ScNiAs₂ (I4/mmm) | r2SCAN | volume 16.4 Å³/atom
Ca₂PdSnO₆ (P2₁/c) | r2SCAN | volume 11.9 Å³/atom
Nb₂S₃ (C2/m) | r2SCAN | volume 18.1 Å³/atom
Sc₆BiSb₃As₂ (C2/m) | r2SCAN | volume 24.0 Å³/atom
Ba₂MgAs₂ (P2₁/c) | r²SCAN+rVV10 | volume 31.7 Å³/atom
MgGaAlGe (Pm) | r2SCAN | volume 18.5 Å³/atom
Rb₂K₃WO₆ (C2/m) | r2SCAN | volume 18.2 Å³/atom
weberite Na₂NiInF₇ | r²SCAN+U | volume 12.7 Å³/atom
Zr₄Cu₃P₈ (P-4m2) | r2SCAN | volume 15.7 Å³/atom
Li₄Pt (I4/m) | r2SCAN | volume 14.6 Å³/atom
Ti₂MnSi₂ (Immm) | r2SCAN | volume 14.5 Å³/atom
Cs₂CaZnAs₂ (Ibam) | r²SCAN+rVV10 | volume 31.6 Å³/atom
CrPdPt₂ (P4/mmm) | r2SCAN | volume 14.8 Å³/atom
RbBaCl₃ (R3c) | r²SCAN+rVV10 | volume 37.8 Å³/atom
CaPd₄Zn₂Ga (R-3m) | r2SCAN | volume 16.6 Å³/atom
Ni3Rh (C2/m) | r2SCAN | volume 11.5 Å³/atom